First-principles data

r2SCAN meta-GGA gives In3GaAl3P7 (R3m) an a of 3.997 Å and a unit cell dimension c of 68.76 Å.
HSE06 hybrid DFT predicts that a (010) slab of InGa4P4As (Cm) (5.9 Å thick film) has a specific surface energy of 0.8 J/m².
DFT-LDA gives antimony replacing bismuth (site 3 of 3) in Bi3InTe6 (Cm) (1/9 substitution) (remark: doubtful: it includes the strain energy of another functional's geometry) a substitution energy E_sub of 0.2 eV.
MGGAC gives the neutral carbon interstitial in TiV3O6 (R3m) (30-atom simulation cell) a density of states N(E) averaged over approximately EF ± 0.4 eV of 0.297 states/eV per atom, a spin polarization near the Fermi level of 57.36 %, a net spin magnetisation per cell of 6.985 μB and a largest local spin magnetic moment μ_spin of 1.962 μB.
rev-vdW-DF2 predicts that the neutral hydrogen interstitial in MnGeCl4 (C2/m) (36-atom simulation cell) has a net spin magnetisation per cell of 29 μB and a largest local spin magnetic moment μ_spin of 4.338 μB.
DFT (PBEsol) predicts that a neutral chromium vacancy in InCr4NiSe8 (F-43m) (28-atom simulation cell) (remark: doubtful) has an avg. 1NN radial relaxation around the defect (+ outward, − inward) of 0.016 Å and a largest displacement magnitude among host-lattice atoms of 0.258 Å.
DFT (PBEsol) gives Co2Pt3NiCu2 (P-1) an a of 2.663 Å, a unit-cell parameter b of 4.440 Å, a unit cell dimension c of 9.091 Å, a mass density of 14.64 g/cc, an average nearest-neighbor distance of 2.520 Å and an average distance d_avg from Cu to the 12 nearest atoms of 2.657 Å.
DFT (PBEsol) predicts that Mg2Ag2In (P4/mbm) has an E_f of -0.2 eV per atom.
DFT-LDA predicts that Sn substituting for Ga (site 4 of 5) in In3Ga5Se8 (P3m1) (1 in 15) (remark: doubtful) has a net spin magnetisation per cell of 0.000 μB and a largest local spin magnetic moment μ_spin of 0.000 μB.
r2SCAN meta-GGA predicts that a (110) slab of Ta2Nb5 (I4/mmm) (11.6 Å thick film) has a specific surface energy of 2.3 J/m².
DFT (PBEsol) gives Pb substituting for Ga (site 1 of 2) in In3GaAs4 (Cm) (1 in 6) a substitution energy E_sub of 1.0 eV.
DFT (PBEsol) gives MnNi5Zn6 (Immm) a bulk modulus B of 160 GPa.
DFT (PBEsol) predicts that a (010) slab of W2NiB2 (Immm) (4.5 Å thick film) (remark: doubtful) has a density of states N(E) averaged over approximately EF ± 0.2 eV of 0.190 states/eV per atom.
r²SCAN+SOC predicts that a (10-10) slab of Sc3Rh4Zn (R-3m) (6.4 Å thick film) has a vacuum work function of 3.8 eV.
r2SCAN meta-GGA gives ordered K2.5Li0.5Sb (R-3m) a bulk modulus B of 14 GPa.
MS0 gives a (10-10) slab of Na6OTe2 (P-3m1) (11.8 Å thick film) (remark: doubtful: it includes the strain energy of another functional's geometry) a specific surface energy of 0.4 J/m².